Calculated properties

[DFT-PBE] CaMg₃H₈ (#71), V_H (q = 0) defect (next to 1 Ca, 1 H and 2 Mg), 24-atom cell: net spin magnetic moment per cell = 1 μB, maximum atom-resolved spin moment = 0.404 μB